Simulation summary

Within r²SCAN, YTiZn2 [P4/mmm] is found to have a shear modulus of 47.2 GPa, a Young's modulus of 119 GPa, a Poisson's coefficient ν of 0.26, a ρ of 5.91 g cm⁻³, a bulk modulus of 82.7 GPa and a Ranganathan–Ostoja-Starzewski anisotropy index of 1.4. Within r²SCAN, AsNb₂P [Imm2] is found to have a shear modulus of 106 GPa, a Young's modulus of 267 GPa, a Poisson's coefficient ν of 0.26, a ρ of 7.22 g cm⁻³, a bulk modulus of 181 GPa and a Ranganathan–Ostoja-Starzewski anisotropy index of 0.45. Fe₆LuSn₆ [P6/mmm] was studied in r²SCAN, where its shear modulus equals 64.7 GPa, its Young's modulus equals 161 GPa, its Poisson's coefficient ν equals 0.25, its ρ equals 9.01 g cm⁻³, its bulk modulus equals 105 GPa and its Ranganathan–Ostoja-Starzewski anisotropy index equals 0.41. FeGa₃Ge₂Sc₃ [P-62m] was studied in r²SCAN, where its shear modulus equals 69.0 GPa, its Young's modulus equals 168 GPa, its Poisson's coefficient ν equals 0.22, its ρ equals 5.94 g cm⁻³, its bulk modulus equals 98.2 GPa and its Ranganathan–Ostoja-Starzewski anisotropy index equals 0.17. Within r2SCAN+rVV10, SbSn₂Te₃Y₆ [C2/m] is found to have a shear modulus of 38.1 GPa, a Young's modulus of 94.7 GPa, a Poisson's coefficient ν of 0.24, a ρ of 5.95 g cm⁻³, a bulk modulus of 61.3 GPa and a Ranganathan–Ostoja-Starzewski anisotropy index of 1.1. Within r2SCAN+rVV10, P₂S₆Sn [R3] is found to have a shear modulus of 17.1 GPa, a Young's modulus of 41.8 GPa, a Poisson's coefficient ν of 0.22, a ρ of 3.04 g cm⁻³, a bulk modulus of 21.1 GPa and a Ranganathan–Ostoja-Starzewski anisotropy index of 3.8. Fe₅NbO₂₄P₆ [P1] was studied in r2SCAN+U, where its shear modulus equals 49.2 GPa, its Young's modulus equals 132 GPa, its Poisson's coefficient ν equals 0.34, its ρ equals 3.52 g cm⁻³, its bulk modulus equals 134 GPa and its Ranganathan–Ostoja-Starzewski anisotropy index equals 0.45. Within r²SCAN, MnRuAs2 [Pmn21] is found to have a shear modulus of 62.2 GPa, a Young's modulus of 159 GPa, a Poisson's coefficient ν of 0.28, a ρ of 8.08 g cm⁻³, a bulk modulus of 116 GPa and a Ranganathan–Ostoja-Starzewski anisotropy index of 0.92. Au₂Nb₃Ta₄ [C2/m] was studied in r²SCAN, where its shear modulus equals 63.5 GPa, its Young's modulus equals 172 GPa, its Poisson's coefficient ν equals 0.35, its ρ equals 14.5 g cm⁻³, its bulk modulus equals 196 GPa and its Ranganathan–Ostoja-Starzewski anisotropy index equals 0.58. Cu₂F₆Pt [C2/c] was studied in r2SCAN+rVV10, where its shear modulus equals 19.5 GPa, its Young's modulus equals 53.0 GPa, its Poisson's coefficient ν equals 0.36, its ρ equals 6.52 g cm⁻³, its bulk modulus equals 57.4 GPa and its Ranganathan–Ostoja-Starzewski anisotropy index equals 3.7. GeN₂SSc₄ [P-6m2] was studied in r²SCAN, where its shear modulus equals 97.1 GPa, its Young's modulus equals 236 GPa, its Poisson's coefficient ν equals 0.22, its ρ equals 4.36 g cm⁻³, its bulk modulus equals 138 GPa and its Ranganathan–Ostoja-Starzewski anisotropy index equals 0.01. Within r²SCAN, AlHfNiPd [P-3m1] is found to have a shear modulus of 62.7 GPa, a Young's modulus of 167 GPa, a Poisson's coefficient ν of 0.33, a ρ of 9.90 g cm⁻³, a bulk modulus of 166 GPa and a Ranganathan–Ostoja-Starzewski anisotropy index of 0.23. Al₂GaO₁₂P₃ [C2] was studied in r²SCAN, where its shear modulus equals 31.8 GPa, its Young's modulus equals 73.9 GPa, its Poisson's coefficient ν equals 0.16, its ρ equals 2.93 g cm⁻³, its bulk modulus equals 36.0 GPa and its Ranganathan–Ostoja-Starzewski anisotropy index equals 0.70. Within r²SCAN, BaO₇Pr₂Sc₂ [P4₂/mnm] is found to have a shear modulus of 74.6 GPa, a Young's modulus of 191 GPa, a Poisson's coefficient ν of 0.28, a ρ of 5.95 g cm⁻³, a bulk modulus of 145 GPa and a Ranganathan–Ostoja-Starzewski anisotropy index of 0.05. Within r²SCAN, Mg4IrPtSn2 [P-6m2] is found to have a shear modulus of 49.3 GPa, a Young's modulus of 127 GPa, a Poisson's coefficient ν of 0.29, a ρ of 7.75 g cm⁻³, a bulk modulus of 95.6 GPa and a Ranganathan–Ostoja-Starzewski anisotropy index of 0.61. Within r²SCAN, FeIrRuTa [Pmmm] is found to have a shear modulus of 103 GPa, a Young's modulus of 272 GPa, a Poisson's coefficient ν of 0.32, a ρ of 15.3 g cm⁻³, a bulk modulus of 245 GPa and a Ranganathan–Ostoja-Starzewski anisotropy index of 1.7. V5O9 [P1] was studied in r2SCAN+U, where its shear modulus equals 98.0 GPa, its Young's modulus equals 253 GPa, its Poisson's coefficient ν equals 0.29, its ρ equals 4.66 g cm⁻³, its bulk modulus equals 201 GPa and its Ranganathan–Ostoja-Starzewski anisotropy index equals 0.30. Within r2SCAN+U, GeO₄V [I4₁md] is found to have a shear modulus of 142 GPa, a Young's modulus of 360 GPa, a Poisson's coefficient ν of 0.27, a ρ of 5.43 g cm⁻³, a bulk modulus of 256 GPa and a Ranganathan–Ostoja-Starzewski anisotropy index of 0.85. LaRh6Si4 [P-6m2] was studied in r²SCAN, where its shear modulus equals 95.8 GPa, its Young's modulus equals 250 GPa, its Poisson's coefficient ν equals 0.30, its ρ equals 8.89 g cm⁻³, its bulk modulus equals 210 GPa and its Ranganathan–Ostoja-Starzewski anisotropy index equals 0.14. Ge₇Sc₃ [Cmmm] was studied in r²SCAN, where its shear modulus equals 45.5 GPa, its Young's modulus equals 116 GPa, its Poisson's coefficient ν equals 0.28, its ρ equals 5.89 g cm⁻³, its bulk modulus equals 85.4 GPa and its Ranganathan–Ostoja-Starzewski anisotropy index equals 0.35. Co₂Ga₃Hf₃Rh [P-62m] was studied in r²SCAN, where its shear modulus equals 64.9 GPa, its Young's modulus equals 171 GPa, its Poisson's coefficient ν equals 0.32, its ρ equals 11.4 g cm⁻³, its bulk modulus equals 157 GPa and its Ranganathan–Ostoja-Starzewski anisotropy index equals 1.8. Within r²SCAN, Cu2MgSnSe4 [I-4] is found to have a shear modulus of 22.6 GPa, a Young's modulus of 60.2 GPa, a Poisson's coefficient ν of 0.33, a ρ of 5.07 g cm⁻³, a bulk modulus of 59.2 GPa and a Ranganathan–Ostoja-Starzewski anisotropy index of 0.92. When Cu2MgSnSe4 (tetragonal, I-42m) is measured, the density is 5.188 g/cm³ (directly measured density). Ba2RhPtSn4 [Amm2] was studied in r²SCAN, where its shear modulus equals 24.2 GPa, its Young's modulus equals 63.8 GPa, its Poisson's coefficient ν equals 0.32, its ρ equals 8.00 g cm⁻³, its bulk modulus equals 56.8 GPa and its Ranganathan–Ostoja-Starzewski anisotropy index equals 1.2. AuLa₄Pd [P4/mcc] was studied in r²SCAN, where its shear modulus equals 14.2 GPa, its Young's modulus equals 38.9 GPa, its Poisson's coefficient ν equals 0.37, its ρ equals 7.85 g cm⁻³, its bulk modulus equals 47.8 GPa and its Ranganathan–Ostoja-Starzewski anisotropy index equals 0.20.